formula; case; theory; remark; result
hydroxylated w-ZnO(10-10) (3.0 terminal OH, 3.0 bridging OH and 3.0 H2O per nm²); reaction O-H* + InMe3 → O-InMe2* + CH4 (first ligand exchange), surface cell area 1.34 nm²; r²SCAN+rVV10; other bonds change too; "zero-point correction to the activation barrier (from the adsorbed state) -0.10 eV; zero-point correction to the adsorption energy before reaction 0.04 eV"
clean Pt(111); "reaction Cl* + H* → HCl (ligand's removal by adsorbed hydrogen; following HCl → Cl* + H*), surface cell area 1.07 nm²"; r²SCAN+rVV10; its electronic state is in doubt; "zero-point correction to the activation barrier (from the start of the path) -0.04 eV; zero-point correction to the reaction energy (to the separated products) 0.01 eV"
Ta(110) with 4.9×10¹⁴ Cl/cm² on its terrace; etch step *TaCl2 + *Cl → TaCl3(g) (the Ta is an adatom, and takes Cl from the terrace), surface unit cell of 1.23 nm²; r²SCAN+rVV10; -; "zero-point correction to the activation barrier -0.01 eV; zero-point correction to the reaction energy (to the separated products) -0.03 eV"
clean GaN(11-20); "reaction PH3(g) → PH2* + H* (dissociative adsorption; PH2 goes to the Ga atom and H to the N atom) at two bonded surface atoms (bare Ga and bare N), 1.14 nm² cell"; r²SCAN+rVV10; -; "zero-point correction to the activation barrier (from the adsorbed state) -0.11 eV; zero-point correction to the transition-state energy (relative to the separated reactants) -0.02 eV; zero-point correction to the adsorption energy before reaction 0.09 eV; zero-point correction to the reaction energy (from the separated reactants to the product) 0.13 eV"
Si(100)-(2×1) with a monolayer of hydrogen (one H on every dimerized Si); reaction Si-H* + Ga(NMe2)3 → Si-Ga(NMe2)2* + HNMe2 (ligand exchange on a hydrogen-ended surface), 1.18 nm² surface cell; r²SCAN+rVV10; -; "zero-point correction to the activation barrier (from the adsorbed state) -0.03 eV; zero-point correction to the transition-state energy (relative to the separated reactants) -0.02 eV; zero-point correction to the adsorption energy before reaction 0.01 eV; zero-point correction to the reaction energy (from the separated reactants to the separated products) 0.09 eV"
bare GaAs(110); "reaction Mg(C5H5)2(g) → MgC5H5* + C5H5* (dissociative adsorption; MgC5H5 goes to the Ga atom and C5H5 to the As atom) at two top atoms that face each other across a trough (bare Ga and bare As), surface cell area 1.35 nm²"; r²SCAN+rVV10; -; "zero-point correction to the activation barrier (from an intermediate) -0.02 eV; zero-point correction to the transition-state energy (relative to the separated reactants) -0.02 eV; zero-point correction to the adsorption energy before reaction 0.00 eV; zero-point correction to the reaction energy (from the separated reactants to the product) -0.01 eV"
α-cristobalite SiO2(101) slab with 4.9 single Si–OH groups per square nanometer of surface; "reaction O-Zr(NEtMe)3* + H2O + H2O → O-Zr(NEtMe)2(OH)* + HNEtMe + H2O (co-reactant's ligand exchange; following O-H* + Zr(NEtMe)4 → O-Zr(NEtMe)3* + HNEtMe; the grafted Zr is bonded to one O and one OH of the surface), 1.63 nm² surface cell"; r²SCAN+rVV10; other bonds change too; "zero-point correction to the activation barrier (from the adsorbed state) -0.07 eV; zero-point correction to the transition-state energy (relative to the separated reactants) 0.15 eV; zero-point correction to the reaction energy (from the separated reactants to the separated products) 0.16 eV"
bare Cu(110); etch step CH3F(g) → CH3 (on 2 Cu) + F (on 2 Cu) (CH3F breaking its C-F bond), 1.08 nm² cell; r²SCAN+rVV10; its electronic state is in doubt; "zero-point correction to the activation barrier (from the adsorbed state) -0.14 eV; zero-point correction to the transition-state energy (relative to the separated reactants) -0.11 eV"
amorphous Si3N4 substrate covered with NH2 at 4.3 per nm² and NH at 4.3 per nm²; etch step (*N)2(*NH)Si(NH2) + HF(g) + NH3(g) → (*N)(*NH)SiF(NH2) + *NH + NH3(g) (HF breaking the Si-N back bond (to *N), with NH3 as the proton's relay), reaction site: Si, initial bonds to N: 1.71, 1.71, 1.81 and 1.85 Å, bond broken: 1.81 Å, cell area: 1.16 nm²; r²SCAN+rVV10; "a proton is already shared or passed in the adsorbed state; one patch of a glass that a learned potential made; one site of one small amorphous model; the surface is metastable, as it has a lower form"; "zero-point correction to the activation barrier (from the adsorbed state) 0.02 eV; zero-point correction to the co-adsorption energy of both molecules before reaction 0.17 eV"
clean Co(0001); "reaction OH* → O* + H* (ligand's decomposition on a metal; following H2O → OH* + H), surface cell area 0.84 nm²"; r²SCAN+rVV10; -; "zero-point correction to the activation barrier -0.18 eV; zero-point correction to the reaction energy -0.10 eV"
bare AlN(10-10); "reaction Al(CH3)3(g) → Al(CH3)2* + CH3* (dissociative adsorption; Al(CH3)2 goes to the N atom and CH3 to the Al atom) at two top atoms that face each other across a trough (bare Al and bare N), surface cell area 1.23 nm²"; r²SCAN+rVV10; the saddle may be that of another motion; "zero-point correction to the activation barrier (from the adsorbed state) -0.01 eV; zero-point correction to the transition-state energy (relative to the separated reactants) 0.00 eV"
ScF3 (100) facet at its site of sixfold coordination; ligand transfer F* + Si(CH3)4 → CH3* + SiF(CH3)3, which hands CH3 to a top Sc atom (originally bonded to 6 F), surface unit cell of 1.62 nm²; r²SCAN+rVV10; -; "zero-point correction to the activation barrier (from the adsorbed state) -0.05 eV; zero-point correction to the transition-state energy (relative to the separated reactants) -0.03 eV; zero-point correction to the adsorption energy before reaction 0.02 eV; zero-point correction to the reaction energy (from the separated reactants to the separated products) -0.04 eV"
amorphous Ta2O5 with 4.7 OH per nm²; "reaction O-H* + O-Ta(NtBu)(NEt2)2* → (O)2Ta(NtBu)(NEt2)* + HNEt2 (later ligand exchange; following O-H* + Ta(NtBu)(NEt2)3 → O-Ta(NtBu)(NEt2)2* + HNEt2; the grafted Ta is bonded to one O of the surface), 1.27 nm² cell"; r²SCAN+rVV10; "one patch of a glass that a learned potential made; other bonds change too; the starting surface has a lower form"; zero-point correction to the activation barrier -0.09 eV
amorphous Si2N2O with 1.7 NH2, 3.4 OH and 3.4 NH per nm²; etch step (*N)(*O)2SiF + HF(g) → (*O)2SiF2 + *NH (HF breaking the Si-N back bond), at the Si that starts bonded to F at 1.59, O at 1.62, O at 1.62 and N at 1.70 Å, whose 1.70 Å bond breaks, 1.18 nm² cell; r²SCAN+rVV10; "one patch of a glass that a learned potential made; one site of one small amorphous model; the surface is metastable, as it has a lower form"; "zero-point correction to the activation barrier (from the adsorbed state) -0.08 eV; zero-point correction to the transition-state energy (relative to the separated reactants) -0.01 eV; zero-point correction to the adsorption energy before reaction 0.07 eV"
otherwise clean Si0.5Ge0.5(001)-(2×1) coherently strained to Si (−2.0% strain); "reaction NH* → N* + H* (decomposition of an adsorbed fragment; the group's H moves to a surface Ge atom that is bonded to its site) bridging neighbouring atoms of two dimers in one row (Si and Si), surface cell area 2.36 nm²"; r²SCAN+rVV10; "one random arrangement of the alloy; the surface rearranged as it relaxed"; "zero-point correction to the activation barrier -0.17 eV; zero-point correction to the reaction energy -0.09 eV"
otherwise adsorbate-free Ge(001)-(2×1); "reaction SiHCl2* → SiCl2* + H* (decomposition of an adsorbed fragment; the group's H moves to a surface Ge atom that is bonded to its site, and its Si atom bonds to a surface Ge atom that is bonded to its site) at neighbouring atoms of two dimers in one row (Ge-SiHCl2 and Ge-H), surface cell area 2.56 nm²"; r²SCAN+rVV10; the reference surface relaxed to a lower form; "zero-point correction to the activation barrier -0.07 eV; zero-point correction to the reaction energy -0.03 eV"